DFT results

| Crystal | System | Theory | Remark | Minimum bond distance r_min(Zn–O) [Å] | max. Zn-O bond distance [Å] | Interatomic distance of the Zn-Cl bond (substrate to adsorbate) [Å] |
|---|---|---|---|---|---|---|
| hydroxylated wurtzite ZnO(0001), with 5.6 bridging OH per nm² | surface Zn atom (bonded to 5 O, and to Cl of the adsorbate; 0.9 Å below the adsorbate-free surface's top heavy atom) beside intact adsorbed AlCl3, coverage 0.92 per nm² | r2SCAN+rVV10 | the slab has an unscreened polarization field; partly dissociated, with a bond stretched by over 18%; at best metastable, as a reacted form is lower; a bond of the surface opens | 2.08 | 2.22 | 2.63 |